DFT results

We ran r2SCAN+rVV10 on lithium at the vanadium position in scheelite-type YVO4 in I41/a (1/8 substitution) and found that its energy of substitution is 10.55 eV.
When nitrogen at the sulfur position in BaIn2S2Se2 in Cccm (1/8 substitution) is calculated with DFT-HSE06, the calculated largest energy gap near the Fermi level is 2.024 eV, the calculated HOMO-LUMO energy gap ΔE_HL is 2.024 eV, the total spin magnetic moment of the cell is 1 Bohr magnetons and the largest single-site spin moment (m_max) is 0.770 Bohr magnetons.
We ran r2SCAN+SOC on Hf6InAl in P4/mmm and found that its near-Fermi-level density of states (DOS, window half-width ≈ 0.4 eV) is 0.811 states/eV per atom.
When iron at the cobalt position in SrCo2Ga9 in P6/mmm (1/4 substitution) is calculated with DFT-HSE06, the near-Fermi-level density of states (DOS, window half-width ≈ 0.4 eV) is 0.178 states/eV per atom.
We ran r2SCAN+rVV10 on ZrTi2Sn2S10 in C2/m and found that its directional harmonic mean hole mass ⟨1/m_h*⟩⁻¹ is 0.907 mₑ.
We ran DFT-r2SCAN on the (010) surface plane of SrCaGa2 in Amm2 (film 8.5 angstroms in thickness) and found that its near-Fermi-level density of states (DOS, window half-width ≈ 0.2 eV) is 0.572 states/eV per atom.
When Rh2ZnPdBi8 in I4/mmm is calculated with DFT-HSE06, the incompressibility is 79 GPa.
We ran r2SCAN+rVV10 on manganese at the titanium position in Ti3Sn in Pm-3m (1/24 substitution) and found that its largest single-site spin moment (m_max) is 3.933 Bohr magnetons.
When the (10-10) surface plane of NbMoSi in P-62m (film 6.0 angstroms in thickness) is calculated with r2SCAN+SOC, the electron work function is 4.42 eV.
We ran SevenNet-0 (machine-learned potential) on HfTiAg10 in I4/mmm and found that its polycrystalline transverse sound velocity is 1.292 km s⁻¹ and its Θ_D (elastic) is 165.8 K.
When a two-dimensional structure of PtSSe in Pm (1 ML) is calculated with rev-vdW-DF2 (remark: doubtful: it includes the strain energy of another functional's geometry), the E_f is -0.32 eV per atom.
When the neutral iron vacancy in Hf2Fe3Sn in P63/mmc (periodic cell with 36 atoms) is calculated with PBEsol+DMFT, the largest long-lived d-shell local moment in the paramagnetic state is 1.360 Bohr magnetons and the maximum short-time (τ = 0) d-shell moment is 2.158 Bohr magnetons.
We ran DFT-HSE06 on niobium at the aluminum position (site 3 of 3) in Al4CO4 in Cmc21 (dopant: Nb, 6.25%) and found that its calculated largest energy gap near the Fermi level is 2.072 eV, its calculated HOMO-LUMO energy gap ΔE_HL is 1.823 eV and its total spin magnetic moment of the cell is 2 Bohr magnetons.
When the (100) surface of Zr2VSi2 in P4/mbm (13.3 Å film) is calculated with DFT-r2SCAN, the total magnetic moment per atom is 0.44 Bohr magnetons per atom.
We ran MACE-MPA-0 (machine-learned potential) on a sheet of Pb2CdO2I2 in C2/m (1 layer) (remark: doubtful: it includes the strain energy of another functional's geometry) and found that its E_f is -1.07 eV per atom.
We ran DFT-PBEsol on the (100) surface plane of SrRhCoSi2 in I-4m2 (film 6.0 angstroms in thickness) (remark: doubtful) and found that its near-Fermi-level density of states (DOS, window half-width ≈ 0.2 eV) is 0.607 states/eV per atom.
We ran DFT-HSE06 on Ga4NAs2Sb in Fmm2 and found that its V/N is 20.5 Å³/atom.
When RbBi2Br7 in P-1 is calculated with DFT-HSE06 (remark: doubtful: it includes the strain energy of another functional's geometry), the E_f is -1.08 eV per atom.
When Rb substituting for Ba in BaMgAg2In2 in C2/m (1 in 4) is calculated with DFT-HSE06 (remark: doubtful: it includes the strain energy of another functional's geometry), the energy of substitution is 1.29 eV.
We ran optB88-vdW on the (001) surface plane of Sr3SeTe2 in Immm (film 13.8 angstroms in thickness) and found that its electron affinity is 2.38 eV.
We ran rev-vdW-DF2 on gallium at the aluminum position in Ti7Al in Fm-3m (1/4 substitution) and found that its near-Fermi-level density of states (DOS, window half-width ≈ 0.4 eV) is 1.525 states/eV per atom.
We ran DFT-PBEsol on the (100) surface plane of CaInO2Cl in C2/m (film 16.2 angstroms in thickness) and found that its E_surf is 0.77 J/m².
We ran SG4 on the (100) surface plane of HfPtZn in Cmcm (film 8.6 angstroms in thickness) (remark: doubtful: it includes the strain energy of another functional's geometry) and found that its E_surf is 2.12 J/m².
We ran HSE12 on Cu4Al4Te3SeS4 in P1 and found that its calculated energy band gap is 2.50 eV.